r2SCAN+rVV10 run on La4BiAs2Se (space group P2/m, monoclinic) finished: unscreened Drude plasma frequency ħω_p = 3.10 eV, lowest principal unscreened plasma frequency = 3.05 eV, lowest plasmon energy = 0.92 eV, energy width of the transparent range above the plasmon = 0.13 eV, solar absorptance of an opaque sample = 67 %, visible light transmittance of a 10 nm film = 48 %
r²SCAN run on SrLaMg2 intermetallic (space group P4/mmm, tetragonal) finished: unscreened Drude plasma frequency ħω_p = 1.89 eV, lowest principal unscreened plasma frequency = 1.65 eV, lowest plasmon energy = 9.82 eV, plasmonic quality factor −ε_1/ε_2 at 633 nm = 0.20, solar absorptance of an opaque sample = 41 %, visible light transmittance of a 10 nm film = 36 %
r2SCAN+rVV10 run on ZrTe3 (zirconium telluride) (space group Cmcm, orthorhombic) finished: unscreened Drude plasma frequency ħω_p = 3.32 eV, lowest principal unscreened plasma frequency = 0.78 eV, lowest plasmon energy = 17.07 eV, solar absorptance of an opaque sample = 58 %, visible light transmittance of a 10 nm film = 47 %, spectral width of the hyperbolic regime = 0.08 eV
r²SCAN run on YPt4Ga2Al (space group R-3m) finished: unscreened Drude plasma frequency ħω_p = 5.14 eV, lowest principal unscreened plasma frequency = 3.65 eV, lowest plasmon energy = 16.93 eV, plasmonic quality factor −ε_1/ε_2 at 633 nm = 0.47, solar absorptance of an opaque sample = 34 %, visible light transmittance of a 10 nm film = 26 %
r²SCAN run on CaHf2Pt2 (space group I4/mmm) finished: unscreened Drude plasma frequency ħω_p = 3.00 eV, lowest principal unscreened plasma frequency = 2.76 eV, lowest plasmon energy = 10.43 eV, plasmonic quality factor −ε_1/ε_2 at 633 nm = 0.16, solar absorptance of an opaque sample = 50 %, visible light transmittance of a 10 nm film = 40 %
r²SCAN run on VMn2Ru (space group F-43m) finished: unscreened Drude plasma frequency ħω_p = 4.16 eV, lowest plasmon energy = 14.37 eV, solar absorptance of an opaque sample = 41 %, visible light transmittance of a 10 nm film = 16 %, mean interband ε″ (800–2500 nm) = 37
r²SCAN run on BaSr2CaNi intermetallic (space group P4/mmm, tetragonal) finished: unscreened Drude plasma frequency ħω_p = 2.52 eV, lowest plasmon energy = 4.83 eV, energy width of the transparent range above the plasmon = 0.00 eV, plasmonic quality factor −ε_1/ε_2 at 633 nm = 0.36, solar absorptance of an opaque sample = 45 %, visible light transmittance of a 10 nm film = 43 %
r²SCAN run on Mg2Hf4Zr (space group Cmmm) finished: unscreened Drude plasma frequency ħω_p = 3.46 eV, lowest principal unscreened plasma frequency = 2.60 eV, lowest plasmon energy = 15.33 eV, plasmonic quality factor −ε_1/ε_2 at 633 nm = 0.43, solar absorptance of an opaque sample = 36 %, visible light transmittance of a 10 nm film = 24 %
r²SCAN run on MnFeZn6 intermetallic (space group P4/mmm, tetragonal) finished: unscreened Drude plasma frequency ħω_p = 6.89 eV, lowest principal unscreened plasma frequency = 6.78 eV, lowest plasmon energy = 13.94 eV, plasmonic quality factor −ε_1/ε_2 at 633 nm = 0.11, solar absorptance of an opaque sample = 36 %, visible light transmittance of a 10 nm film = 29 %
r²SCAN run on BaAl2Si2 (barium aluminum silicide) (space group Cmcm, orthorhombic) finished: unscreened Drude plasma frequency ħω_p = 2.24 eV, lowest principal unscreened plasma frequency = 1.77 eV, lowest plasmon energy = 12.68 eV, solar absorptance of an opaque sample = 53 %, visible light transmittance of a 10 nm film = 18 %, spectral width of the hyperbolic regime = 0.02 eV
r²SCAN run on Ti3Ni7As4 (titanium nickel arsenide) (space group C2/m, monoclinic) finished: unscreened Drude plasma frequency ħω_p = 2.04 eV, lowest principal unscreened plasma frequency = 1.82 eV, lowest plasmon energy = 19.73 eV, solar absorptance of an opaque sample = 44 %, visible light transmittance of a 10 nm film = 20 %, spectral width of the hyperbolic regime = 0.00 eV
r²SCAN run on LaIr2GaSi (lanthanum iridium gallium silicide) (space group P4/nmm, tetragonal) finished: unscreened Drude plasma frequency ħω_p = 4.11 eV, lowest principal unscreened plasma frequency = 3.28 eV, lowest plasmon energy = 16.15 eV, solar absorptance of an opaque sample = 46 %, visible light transmittance of a 10 nm film = 25 %, spectral width of the hyperbolic regime = 0.00 eV